Computed values

Nb2CAs MAX phase (P63/mmc), neutral As vacancy, As-rich; r2SCAN; formation energy: 2.37 eV
Y3Ga5O12 (Ia-3d), Ga vacancy, site 24d at 0.38 0 0.25, in the growth that favours it most; r2SCAN with HSE06 band edges; formation energy with Fermi level at valence band top (charge +3): 0.31 eV; formation energy with Fermi level at valence band top (charge +2): 1.45 eV; formation energy with Fermi level at valence band top (charge +1): 2.95 eV; formation energy with Fermi level at valence band top (charge -2): 9.34 eV; formation energy with Fermi level at valence band top (charge -3): 12.04 eV
Zr2Se (Pnnm); r2SCAN; formation energy: -1.06 eV per atom
HgCd3Se4 (P-43m), interstitial H; r2SCAN+rVV10 with HSE06 band edges; transition level above valence band (+1/0): 1.06 eV; transition level below conduction band (+1/0): 0.01 eV
LaNi2Rh3 (P6/mmm), (10-11) surface, terminated by half a layer of Rh over Ni; r2SCAN; tensile surface stress averaged over directions: 1.8 N/m
CoNi7Si8 (P-1), (010) surface, terminated by Si over Ni, Si, Ni, Ni, Si and Co; r2SCAN; surface energy: 2.01 J/m²
CsBaB3O6 (P321), B-site vacancy (V(B)), site 6g at 0.2 0.58 0.71, in the growth that favours it most; r2SCAN with HSE06 band edges; formation energy with Fermi level at valence band top (charge +1): 1.64 eV; formation energy with Fermi level at valence band top (charge 0): 3.61 eV; formation energy with Fermi level at valence band top (charge -1): 6.19 eV; formation energy with Fermi level at valence band top (charge -2): 9.61 eV; formation energy with Fermi level at valence band top (charge -3): 14.04 eV
GaN, Ga-site In complexed with Ga-site Ca (In(Ga)–Ca(Ga)); r2SCAN; transition level above valence band (+1/0): -0.15 eV; transition level above valence band (0/-1): 0.18 eV